- Ga$_2$CaO$_4$ (space group P2/m): HSE06 hybrid DFT calculated E$_g$ 4.93 eV
- Ti$_7$La$_4$Pb$_4$O$_{24}$ (space group P3), (10$\bar{1}$2) slab: r2SCAN meta-GGA surface energy γ 1.02 J m⁻²